Simulation summary

Crystal	System	Functional	Remark	Result
clean Ru(0001) surface	bis(2,4-dimethylpentadienyl)ruthenium adsorbed on a full inhibitor layer of (dimethylamino)trimethylsilane (bound by SiMe3(NMe2) → SiC5H14N* + ½ H2; 1.9 per nm²), 1.57 nm² periodic slab model	transition-state theory on optB88-vdW//r2SCAN+rVV10	not checked against measurements; with estimated vibrations	log10[k_des,mol (s⁻¹)] at 150 °C 12.8
silicon (100) surface, 2×1 dimer reconstruction, with one chlorine atom on each dimer atom	butanethiol adsorbed, 1.18 nm² periodic slab model	transition-state theory on optB88-vdW//r2SCAN+rVV10	not checked against measurements	log10[k_des,mol (s⁻¹)] at 150 °C 12.2; log10[k_des,mol (s⁻¹)] at 250 °C 13.0
a-SiO₂ (4.1 OH/nm²)	tricarbonyl(2,3-dimethylbutadiene)ruthenium adsorbed on a full inhibitor layer of bis(dimethylamino)dimethylsilane (bound by SiMe2(NMe2)2 + H* → SiC4H12N* + C2H7N; 2.1 per nm²), less one molecule per cell,, 1.45 nm² periodic slab model	transition-state theory on r2SCAN+rVV10	not checked against measurements; one patch of a glass that a learned potential made; the reference layer relaxed to a lower form; the slab has a lower form; with estimated vibrations	log10[k_des,mol (s⁻¹)] at 150 °C 12.1
a-Al₂O₃ (7.2 OH/nm²)	MoO2Cl2 adsorbed on a full inhibitor layer of hexanethiol (bound by HexSH + OH* → C6H13S* + H2O; 4.5 per nm²), 1.11 nm² periodic slab model	transition-state theory on HSE06-D3(BJ)//r2SCAN+rVV10	not checked against measurements; one patch of a glass that a learned potential made; the slab has a lower form; with estimated vibrations	log10[k_des,mol (s⁻¹)] at 250 °C 11.5; log10[k_des,mol (s⁻¹)] at 400 °C 12.8
Cu₂O(100) with 5.6 bridging OH/nm² (model of native copper oxide)	tetrakis(dimethylamido)hafnium adsorbed on a full inhibitor layer of butylphosphonic acid (bound by BuPO3H2 + OH* → PC4H10O3* + H2O; 5.6 per nm²), less one molecule per cell,, 1.43 nm² periodic slab model	transition-state theory on HSE06-D3(BJ)//r2SCAN+rVV10	not checked against measurements; the reference layer relaxed to a lower form; with estimated vibrations	log10[k_des,mol (s⁻¹)] at 150 °C 11.7
4H-SiC(0001) slab with every top-layer silicon atom terminated by one hydrogen atom	butanethiol adsorbed, 0.98 nm² periodic slab model	transition-state theory on HSE06-D3(BJ)//r2SCAN+rVV10	not checked against measurements; on the hexagonally stacked one of this polytype's two terraces	log10[k_des,mol (s⁻¹)] at 150 °C 11.8; log10[k_des,mol (s⁻¹)] at 250 °C 12.7
bare TiN(100)	tetrakis(dimethylamido)hafnium adsorbed on a full inhibitor layer of ethanol (bound by EtOH → C2H5O* + ½ H2; 6.7 per nm²), less one molecule per cell,, 1.78 nm² cell	transition-state theory on r2SCAN+rVV10	not checked against measurements; with estimated vibrations	log10[k_des,mol (s⁻¹)] at 150 °C 11.7
clean Cu(111) surface	NH3 adsorbed on a full inhibitor layer of acetic acid (bound by AcOH → C2H3O2* + ½ H2; 6.7 per nm²), 1.48 nm² periodic slab model	transition-state theory on r2SCAN+rVV10	this method missed its lab check on layers' densities and losses; includes a rearrangement of the surface	log10[k_des,mol (s⁻¹)] at 150 °C 12.4
clean Mo(110) surface	Mo(CO)6 adsorbed on a full inhibitor layer of 1-hexyne (bound by BuCCH → C6H9* + ½ H2; 5.9 per nm²), less one molecule per cell,, 1.54 nm² periodic slab model	transition-state theory on optB88-vdW//r2SCAN+rVV10	not checked against measurements; with estimated vibrations	log10[k_des,mol (s⁻¹)] at 150 °C 10.5; log10[k_des,mol (s⁻¹)] at 250 °C 11.7; log10[k_des,mol (s⁻¹)] at 350 °C 12.4
amorphous Ta2O5 with 4.7 OH per nm², carrying the product of O-H* + MoO2Cl2 → O-MoO2Cl* + HCl	H2 adsorbed, 1.27 nm² cell	transition-state theory on HSE06-D3(BJ)//r2SCAN+rVV10	not checked against measurements; one patch of a glass that a learned potential made; the precursor's own reaction is doubtful; the reference surface relaxed to a lower form; the slab has a lower form	log10[k_des,mol (s⁻¹)] at 150 °C 12.7; log10[k_des,mol (s⁻¹)] at 250 °C 12.8; log10[k_des,mol (s⁻¹)] at 350 °C 12.8; log10[k_des,mol (s⁻¹)] at 450 °C 12.8
hydroxylated m-ZrO₂(1̄11) with 4.5 × 10¹⁴ bridging OH/cm²	full inhibitor layer of pyridine (bound by pyridine → pyridine*), supercell area 1.33 nm², surface density 3.8 molecules per nm²	transition-state theory on optB88-vdW//r2SCAN+rVV10	r2SCAN+rVV10 missed its lab check on layers' densities and losses; this layer may not form	log10[k_des,mol (s⁻¹)] at 150 °C 5.0; log10[k_des,mol (s⁻¹)] at 250 °C 7.3; log10[k_des,mol (s⁻¹)] at 350 °C 8.8; log10[k_des,mol (s⁻¹)] at 450 °C 9.9
NH₂/NH-terminated amorphous Si₃N₄ (4.3 NH₂/nm², 4.3 NH/nm²)	(cyclopentadienyl)trimethoxohafnium adsorbed, 1.16 nm² periodic slab model	transition-state theory on rev-vdW-DF2//r2SCAN+rVV10	not checked against measurements; one patch of a glass that a learned potential made; the slab has a lower form	log10[k_des,mol (s⁻¹)] at 150 °C 11.9